Computed values

Q: What does r2SCAN+rVV10 on rev-vdW-DF2 geometries give for an ordered monolayer of the phosphonic acid C12H27O3P (R-PO(OH)2 → RPO3* + H2, R = dodecyl) on bare Cu(100) surface (4.51 molecules per nm², 2 per cell) (remark: not checked against measurements)?
A: The energy of reaction per attached molecule starting from the unfunctionalised substrate and the gas (negative if downhill) is -2.34 eV and the work function of the bare surface is 4.65 eV.

Task: estimate the BEEF-vdW on rev-vdW-DF2 geometries result for an ordered monolayer of the carboxylic acid C7H6O2 (R-COOH → RCOO* + H*, R = phenyl, H* on a surface anion) on pristine m-HfO$_{2}$(001) (2.53 molecules per nm², 2 per cell) (remark: not checked against measurements; includes a rearrangement of the surface).
Answer: energy of reaction per attached molecule starting from the unfunctionalised substrate and the gas (negative if downhill) -2.31 eV